Computed values

formula, space group, case, functional, remark, result, experiment
Cu2SrO2, "I41/amd, #141", single point on the r2SCAN geometry, "G₀W₀@r2SCAN, plus r2SCAN's shift by spin-orbit coupling", -, calculated band gap Eg 3.22 eV, "band gap 3.3 eV (tetragonal, direct)"
SrAl2O4 (strontium aluminate), "Ama2, #40", -, r2SCAN, -, Kurtz–Perry effective second-harmonic generation coefficient dKP 0.47 pm/V; maximum SHG coefficient d for parallel pump and harmonic polarizations 0.58 pm/V; Miller δ 0.086 pm/V, -
CrFeMgO4, "P4122, #91", -, r2SCAN, -, Curie point 105 K; mean-field critical temperature 190 K; Curie–Weiss temperature -170 K; magnon energy bandwidth 38 meV; spin wave stiffness D 99 meV Å²; exchange stiffness 1.1 pJ/m, "CrFeMgO4 (spinel, Fd-3m): Curie temperature 323 K (approximate; very weakly magnetic at room temperature)"
Ti2Nb3Cu2, C2/m, -, r2SCAN, -, Curie–Weiss temperature 204 K, -
LaTa3O9, C2/m, "W on Ta's site, site 4i at 0.25 0 0.73", r2SCAN with HSE06 band edges, further charges may be stable, luminescence band width at 300 K for capture of a hole by the defect with charge 0 0.66 eV, -
ZnAuPdMn, "I-4m2, #119", -, r2SCAN + SOC, -, orbital magnetic moment of manganese with spins along c 0.014 μB; orbital magnetic moment of palladium with spins along c 0.018 μB; Mn orbital moment for magnetization along the a axis 0.006 μB; Pd orbital moment for magnetization along the a axis 0.011 μB, -
YScO3 (yttrium scandate), "P63cm, #185", "Mg(Sc) defect, at the chemical potential limit most favorable to the defect", r2SCAN with HSE06 band edges, -, defect formation enthalpy with the Fermi energy at midgap -0.12 eV, -
karrooite (MgTi2O5), Cmcm, interstitial H, DD-RSH-CAM, further charges may be stable, trap depth Ec − Et (0/1+) 1.45 eV, -
film of P4/mmm MnGa(001) on Imma Zn2SnO4(001) [spinel (100)], -, -, r2SCAN+rVV10 with HSE06 band edges, this method failed a lab check: a barrier's change between two metals on one substrate, ΦBn 0.23 eV; ΦBp 2.58 eV, -
Ga5IrY3, "P-62m, #189", 193Ir Mössbauer spectroscopy, r2SCAN, -, quadrupolar splitting for Ir -0.76 mm/s; Vzz at the Ir nucleus -4.91 ×10²¹ V/m²; electric field gradient asymmetry η at the iridium nucleus 0.00, -
Ca8ZnAl2, C2/m, -, r2SCAN, -, Vzz at the Zn nucleus -0.31 ×10²¹ V/m²; electric field gradient asymmetry η at the zinc nucleus 0.77; unsigned quadrupole coupling constant (QCC) of Zn 0.915 MHz; max. NQR freq. (Zn) 0.252 MHz; Vzz at the Al nucleus -1.29 ×10²¹ V/m²; electric field gradient asymmetry η at the aluminum nucleus 0.80, -
TaInSr2O6, "I4/m, #87", electrons in the conduction band, HSE06 + SOC, -, thermopower at 900 K for a doping level of 1e+18 cm⁻³ -700 μV K⁻¹; thermopower at 900 K for a doping level of 1e+19 cm⁻³ -502 μV K⁻¹; thermopower at 900 K for a doping level of 1e+20 cm⁻³ -309 μV K⁻¹; thermopower at 900 K for a doping level of 1e+21 cm⁻³ -150 μV K⁻¹, -
La2SnO2S3, Pnma, electrons, HSE06 + SOC, -, thermopower at 900 K for a doping level of 1e+18 cm⁻³ -602 μV K⁻¹; thermopower at 900 K for a doping level of 1e+19 cm⁻³ -406 μV K⁻¹; thermopower at 900 K for a doping level of 1e+20 cm⁻³ -226 μV K⁻¹; thermopower at 900 K for a doping level of 1e+21 cm⁻³ -124 μV K⁻¹, -
As2Se2S, "C2/m, #12", -, r2SCAN+rVV10, -, root-mean-square displacement of As along one axis at 0 K 0.049 angstrom; root-mean-square displacement of Se along one axis at 0 K 0.047 angstrom; root-mean-square displacement of S along one axis at 0 K 0.055 angstrom, -
Au2MgSrSi, "I-4m2, #119", -, r2SCAN, -, Vzz at the Au nucleus 28.8 ×10²¹ V/m²; electric field gradient asymmetry η at the gold nucleus 0.35; unsigned quadrupole coupling constant (QCC) of Au 381 MHz; max. NQR freq. (Au) 194 MHz, -
Mg3MoN4, Pmn21, interstitial Mo, r2SCAN with HSE06 band edges, further charges may be stable, trap level Et − Ev (3+/4+) 1.17 eV; trap depth Ec − Et (3+/4+) 3.08 eV; trap level Et − Ev (2+/3+) 1.63 eV; trap depth Ec − Et (2+/3+) 2.62 eV, -
C8H7CuO2S, "Pc, #7", -, r2SCAN + SOC, -, "intrinsic thermopower along the most conductive direction at 600 K 841 μV K⁻¹; intrinsic thermopower along the most conductive direction at 900 K 666 μV K⁻¹; Seebeck coeff. (intrinsic, 2nd most conductive direction, 600 K) -467 μV K⁻¹; Seebeck coeff. (intrinsic, 2nd most conductive direction, 900 K) -152 μV K⁻¹", -
rhombohedral LaAlO3, R-3c, interstitial H next to interstitial H, HSE06, -, metastable trap level Et − Ev (1+/2+) 4.82 eV; metastable trap depth Ec − Et (1+/2+) 0.65 eV; metastable trap level Et − Ev (0/1+) 1.92 eV; metastable trap depth Ec − Et (0/1+) 3.55 eV, -
OsBa2LiN4, "P21/m, #11", -, r2SCAN, -, Vzz at the Os nucleus -4.21 ×10²¹ V/m²; electric field gradient asymmetry η at the osmium nucleus 0.18, -
CrPbLiO4, "Imma, #74", -, r2SCAN + SOC, -, m_orb(Cr) for M ∥ b -0.028 μB, -
Hg2Rb, "Imma, #74", -, r2SCAN, -, unsigned quadrupole coupling constant (QCC) of Hg 53.9 MHz; max. NQR freq. (Hg) 27.2 MHz, -
WYN3, "Pm, #6", -, r2SCAN, -, root mean square displacement (RMSD) of Y along the crystallographic a axis at 298 K 0.069 angstrom; root-mean-square displacement of yttrium atoms along b at 298 K 0.062 angstrom; Y c-axis RMS displacement at 298 K 0.070 angstrom; root mean square displacement (RMSD) of W along the crystallographic a axis at 298 K 0.069 angstrom; root-mean-square displacement of tungsten atoms along b at 298 K 0.052 angstrom; W c-axis RMS displacement at 298 K 0.060 angstrom, -
Ni13Cr3, "Amm2, #38", -, r2SCAN, -, saturation magnetisation μ_0M_s 0.46 T; P(EF) -45 %, -
TiCr2S4, "Cm, #8", -, r2SCAN, -, Curie–Weiss temperature 95 K, -